Crystal	Case	Method	Remark	Result
gaseous GeH2Et2	name: diethylgermane	G0W0@ωB97X-D3(BJ)//ωB97X-D3(BJ)	-	negative of the energy of occupied level 1 relative to vacuum, counted from the highest, degenerate levels grouped 10.2 eV; negative of the energy of occupied level 2 relative to vacuum, counted from the highest, degenerate levels grouped 10.7 eV; negative of the energy of occupied level 3 relative to vacuum, counted from the highest, degenerate levels grouped 11.5 eV; negative of the energy of occupied level 4 relative to vacuum, counted from the highest, degenerate levels grouped 12.7 eV; negative of the energy of occupied level 5 relative to vacuum, counted from the highest, degenerate levels grouped 13.2 eV; negative of the energy of occupied level 6 relative to vacuum, counted from the highest, degenerate levels grouped 14.5 eV
gaseous CaMe	name: methylcalcium	G0W0@ωB97X-D3(BJ)//ωB97X-D3(BJ)	not checked against measurements	negative of the energy of occupied level 1 relative to vacuum, counted from the highest, degenerate levels grouped 5.8 eV; negative of the energy of occupied level 2 relative to vacuum, counted from the highest, degenerate levels grouped 8.1 eV; negative of the energy of occupied level 3 relative to vacuum, counted from the highest, degenerate levels grouped 8.4 eV; negative of the energy of occupied level 4 relative to vacuum, counted from the highest, degenerate levels grouped 12.3 eV; negative of the energy of occupied level 5 relative to vacuum, counted from the highest, degenerate levels grouped 20.2 eV
gaseous Au(CNMe)	name: (methyl isocyanide)gold	G0W0@ωB97X-D3(BJ)//ωB97X-D3(BJ)	not checked against measurements	negative of the energy of occupied level 1 relative to vacuum, counted from the highest, degenerate levels grouped 6.2 eV; negative of the energy of occupied level 2 relative to vacuum, counted from the highest, degenerate levels grouped 9.1 eV; negative of the energy of occupied level 3 relative to vacuum, counted from the highest, degenerate levels grouped 9.5 eV; negative of the energy of occupied level 4 relative to vacuum, counted from the highest, degenerate levels grouped 10.0 eV; negative of the energy of occupied level 5 relative to vacuum, counted from the highest, degenerate levels grouped 10.3 eV; negative of the energy of occupied level 6 relative to vacuum, counted from the highest, degenerate levels grouped 13.7 eV
gaseous Ti(OiPr)2	name: diisopropoxotitanium	G0W0@ωB97X-D3(BJ)//ωB97X-D3(BJ)	not checked against measurements	negative of the energy of occupied level 1 relative to vacuum, counted from the highest, degenerate levels grouped 6.5 eV; negative of the energy of occupied level 2 relative to vacuum, counted from the highest, degenerate levels grouped 7.7 eV; negative of the energy of occupied level 3 relative to vacuum, counted from the highest, degenerate levels grouped 9.9 eV; negative of the energy of occupied level 4 relative to vacuum, counted from the highest, degenerate levels grouped 10.4 eV; negative of the energy of occupied level 5 relative to vacuum, counted from the highest, degenerate levels grouped 12.7 eV; negative of the energy of occupied level 6 relative to vacuum, counted from the highest, degenerate levels grouped 12.8 eV
gaseous SbEt3	name: triethylantimony	G0W0@ωB97X-D3(BJ)//ωB97X-D3(BJ)	-	negative of the energy of occupied level 1 relative to vacuum, counted from the highest, degenerate levels grouped 8.2 eV
gaseous TaF(OH)	name: fluoro(hydroxo)tantalum	G0W0@ωB97X-D3(BJ)//ωB97X-D3(BJ)	not checked against measurements; a ground state's spin is unsure	negative of the energy of occupied level 1 relative to vacuum, counted from the highest, degenerate levels grouped 7.4 eV; negative of the energy of occupied level 2 relative to vacuum, counted from the highest, degenerate levels grouped 8.4 eV; negative of the energy of occupied level 3 relative to vacuum, counted from the highest, degenerate levels grouped 12.7 eV; negative of the energy of occupied level 4 relative to vacuum, counted from the highest, degenerate levels grouped 14.6 eV; negative of the energy of occupied level 5 relative to vacuum, counted from the highest, degenerate levels grouped 14.8 eV; negative of the energy of occupied level 6 relative to vacuum, counted from the highest, degenerate levels grouped 18.1 eV
gaseous InMe2Cl	name: chlorodimethylindium	G0W0@ωB97X-D3(BJ)//ωB97X-D3(BJ)	-	negative of the energy of occupied level 1 relative to vacuum, counted from the highest, degenerate levels grouped 9.9 eV
gaseous BCl2(NHMe)	name: dichloro(methylamino)borane	G0W0@ωB97X-D3(BJ)//ωB97X-D3(BJ)	-	negative of the energy of occupied level 1 relative to vacuum, counted from the highest, degenerate levels grouped 10.5 eV; negative of the energy of occupied level 2 relative to vacuum, counted from the highest, degenerate levels grouped 11.5 eV; negative of the energy of occupied level 3 relative to vacuum, counted from the highest, degenerate levels grouped 11.9 eV; negative of the energy of occupied level 4 relative to vacuum, counted from the highest, degenerate levels grouped 12.2 eV; negative of the energy of occupied level 5 relative to vacuum, counted from the highest, degenerate levels grouped 13.3 eV; negative of the energy of occupied level 6 relative to vacuum, counted from the highest, degenerate levels grouped 13.9 eV
gaseous XeF	name: xenon monofluoride	G0W0@ωB97X-D3(BJ)//ωB97X-D3(BJ)	not checked against measurements	negative of the energy of occupied level 1 relative to vacuum, counted from the highest, degenerate levels grouped 12.1 eV; negative of the energy of occupied level 2 relative to vacuum, counted from the highest, degenerate levels grouped 12.6 eV; negative of the energy of occupied level 3 relative to vacuum, counted from the highest, degenerate levels grouped 12.9 eV; negative of the energy of occupied level 4 relative to vacuum, counted from the highest, degenerate levels grouped 13.2 eV; negative of the energy of occupied level 5 relative to vacuum, counted from the highest, degenerate levels grouped 14.1 eV; negative of the energy of occupied level 6 relative to vacuum, counted from the highest, degenerate levels grouped 14.8 eV
gaseous SiH(NMe2)	name: (dimethylamido)hydridosilicon	G0W0@ωB97X-D3(BJ)//ωB97X-D3(BJ)	-	negative of the energy of occupied level 1 relative to vacuum, counted from the highest, degenerate levels grouped 8.6 eV; negative of the energy of occupied level 2 relative to vacuum, counted from the highest, degenerate levels grouped 9.7 eV; negative of the energy of occupied level 3 relative to vacuum, counted from the highest, degenerate levels grouped 12.3 eV; negative of the energy of occupied level 4 relative to vacuum, counted from the highest, degenerate levels grouped 13.5 eV; negative of the energy of occupied level 5 relative to vacuum, counted from the highest, degenerate levels grouped 14.3 eV; negative of the energy of occupied level 6 relative to vacuum, counted from the highest, degenerate levels grouped 14.6 eV
gaseous CBr2I	name: dibromoiodomethyl radical	G0W0@ωB97X-D3(BJ)//ωB97X-D3(BJ)	not checked against measurements	negative of the energy of occupied level 1 relative to vacuum, counted from the highest, degenerate levels grouped 8.1 eV; negative of the energy of occupied level 2 relative to vacuum, counted from the highest, degenerate levels grouped 10.0 eV; negative of the energy of occupied level 3 relative to vacuum, counted from the highest, degenerate levels grouped 10.2 eV; negative of the energy of occupied level 4 relative to vacuum, counted from the highest, degenerate levels grouped 10.6 eV; negative of the energy of occupied level 5 relative to vacuum, counted from the highest, degenerate levels grouped 11.0 eV; negative of the energy of occupied level 6 relative to vacuum, counted from the highest, degenerate levels grouped 11.2 eV
gaseous SiCl3(OtBu)	name: (tert-butoxy)trichlorosilane	G0W0@ωB97X-D3(BJ)//ωB97X-D3(BJ)	-	negative of the energy of occupied level 1 relative to vacuum, counted from the highest, degenerate levels grouped 11.1 eV; negative of the energy of occupied level 2 relative to vacuum, counted from the highest, degenerate levels grouped 11.5 eV; negative of the energy of occupied level 3 relative to vacuum, counted from the highest, degenerate levels grouped 11.7 eV; negative of the energy of occupied level 4 relative to vacuum, counted from the highest, degenerate levels grouped 12.2 eV; negative of the energy of occupied level 5 relative to vacuum, counted from the highest, degenerate levels grouped 12.6 eV; negative of the energy of occupied level 6 relative to vacuum, counted from the highest, degenerate levels grouped 12.8 eV
gaseous SnCl4(py)	name: tetrachloro(pyridine)tin	G0W0@ωB97X-D3(BJ)//ωB97X-D3(BJ)	-	negative of the energy of occupied level 1 relative to vacuum, counted from the highest, degenerate levels grouped 10.8 eV
gaseous AcOH	name: acetic acid	G0W0@ωB97X-D3(BJ)//ωB97X-D3(BJ)	-	negative of the energy of occupied level 1 relative to vacuum, counted from the highest, degenerate levels grouped 11.0 eV; negative of the energy of occupied level 2 relative to vacuum, counted from the highest, degenerate levels grouped 12.3 eV; negative of the energy of occupied level 3 relative to vacuum, counted from the highest, degenerate levels grouped 14.3 eV; negative of the energy of occupied level 4 relative to vacuum, counted from the highest, degenerate levels grouped 14.5 eV; negative of the energy of occupied level 5 relative to vacuum, counted from the highest, degenerate levels grouped 14.9 eV; negative of the energy of occupied level 6 relative to vacuum, counted from the highest, degenerate levels grouped 16.5 eV
gaseous Ni(EtCp)F	name: (ethylcyclopentadienyl)fluoronickel	G0W0@ωB97X-D3(BJ)//ωB97X-D3(BJ)	not checked against measurements	negative of the energy of occupied level 1 relative to vacuum, counted from the highest, degenerate levels grouped 8.5 eV; negative of the energy of occupied level 2 relative to vacuum, counted from the highest, degenerate levels grouped 8.8 eV; negative of the energy of occupied level 3 relative to vacuum, counted from the highest, degenerate levels grouped 9.5 eV; negative of the energy of occupied level 4 relative to vacuum, counted from the highest, degenerate levels grouped 9.8 eV; negative of the energy of occupied level 5 relative to vacuum, counted from the highest, degenerate levels grouped 10.1 eV; negative of the energy of occupied level 6 relative to vacuum, counted from the highest, degenerate levels grouped 10.2 eV
gaseous In(OiPr)	name: isopropoxoindium	G0W0@ωB97X-D3(BJ)//ωB97X-D3(BJ)	-	negative of the energy of occupied level 1 relative to vacuum, counted from the highest, degenerate levels grouped 8.7 eV
gaseous W(CO)4(OH2)	name: aquatetracarbonyltungsten	G0W0@ωB97X-D3(BJ)//ωB97X-D3(BJ)	not checked against measurements	negative of the energy of occupied level 1 relative to vacuum, counted from the highest, degenerate levels grouped 7.3 eV; negative of the energy of occupied level 2 relative to vacuum, counted from the highest, degenerate levels grouped 7.5 eV; negative of the energy of occupied level 3 relative to vacuum, counted from the highest, degenerate levels grouped 7.7 eV; negative of the energy of occupied level 4 relative to vacuum, counted from the highest, degenerate levels grouped 13.3 eV; negative of the energy of occupied level 5 relative to vacuum, counted from the highest, degenerate levels grouped 13.7 eV; negative of the energy of occupied level 6 relative to vacuum, counted from the highest, degenerate levels grouped 14.2 eV
gaseous Ti(NCO)(NMe2)3	name: tris(dimethylamido)(isocyanato)titanium	G0W0@ωB97X-D3(BJ)//ωB97X-D3(BJ)	not checked against measurements	negative of the energy of occupied level 1 relative to vacuum, counted from the highest, degenerate levels grouped 8.6 eV; negative of the energy of occupied level 2 relative to vacuum, counted from the highest, degenerate levels grouped 10.1 eV; negative of the energy of occupied level 3 relative to vacuum, counted from the highest, degenerate levels grouped 11.3 eV; negative of the energy of occupied level 4 relative to vacuum, counted from the highest, degenerate levels grouped 11.5 eV; negative of the energy of occupied level 5 relative to vacuum, counted from the highest, degenerate levels grouped 13.2 eV; negative of the energy of occupied level 6 relative to vacuum, counted from the highest, degenerate levels grouped 14.0 eV
gaseous SiH2(OEt)	name: ethoxodihydridosilicon	G0W0@ωB97X-D3(BJ)//ωB97X-D3(BJ)	not checked against measurements	negative of the energy of occupied level 1 relative to vacuum, counted from the highest, degenerate levels grouped 8.2 eV; negative of the energy of occupied level 2 relative to vacuum, counted from the highest, degenerate levels grouped 11.2 eV; negative of the energy of occupied level 3 relative to vacuum, counted from the highest, degenerate levels grouped 11.6 eV; negative of the energy of occupied level 4 relative to vacuum, counted from the highest, degenerate levels grouped 12.0 eV; negative of the energy of occupied level 5 relative to vacuum, counted from the highest, degenerate levels grouped 12.6 eV; negative of the energy of occupied level 6 relative to vacuum, counted from the highest, degenerate levels grouped 13.8 eV
gaseous CoS	name: cobalt monosulfide	G0W0@ωB97X-D3(BJ)//ωB97X-D3(BJ)	not checked against measurements	negative of the energy of occupied level 1 relative to vacuum, counted from the highest, degenerate levels grouped 8.6 eV; negative of the energy of occupied level 2 relative to vacuum, counted from the highest, degenerate levels grouped 8.8 eV; negative of the energy of occupied level 3 relative to vacuum, counted from the highest, degenerate levels grouped 9.1 eV; negative of the energy of occupied level 4 relative to vacuum, counted from the highest, degenerate levels grouped 9.1 eV; negative of the energy of occupied level 5 relative to vacuum, counted from the highest, degenerate levels grouped 9.5 eV; negative of the energy of occupied level 6 relative to vacuum, counted from the highest, degenerate levels grouped 9.8 eV
gaseous Ge(vinyl)4	name: tetravinylgermane	G0W0@ωB97X-D3(BJ)//ωB97X-D3(BJ)	-	negative of the energy of occupied level 1 relative to vacuum, counted from the highest, degenerate levels grouped 9.9 eV; negative of the energy of occupied level 2 relative to vacuum, counted from the highest, degenerate levels grouped 10.1 eV; negative of the energy of occupied level 3 relative to vacuum, counted from the highest, degenerate levels grouped 10.9 eV; negative of the energy of occupied level 4 relative to vacuum, counted from the highest, degenerate levels grouped 11.1 eV; negative of the energy of occupied level 5 relative to vacuum, counted from the highest, degenerate levels grouped 13.3 eV; negative of the energy of occupied level 6 relative to vacuum, counted from the highest, degenerate levels grouped 14.0 eV
gaseous TaH2Cl	name: chlorodihydridotantalum	G0W0@ωB97X-D3(BJ)//ωB97X-D3(BJ)	not checked against measurements	negative of the energy of occupied level 1 relative to vacuum, counted from the highest, degenerate levels grouped 7.9 eV; negative of the energy of occupied level 2 relative to vacuum, counted from the highest, degenerate levels grouped 8.5 eV; negative of the energy of occupied level 3 relative to vacuum, counted from the highest, degenerate levels grouped 11.1 eV; negative of the energy of occupied level 4 relative to vacuum, counted from the highest, degenerate levels grouped 11.7 eV; negative of the energy of occupied level 5 relative to vacuum, counted from the highest, degenerate levels grouped 12.0 eV; negative of the energy of occupied level 6 relative to vacuum, counted from the highest, degenerate levels grouped 12.7 eV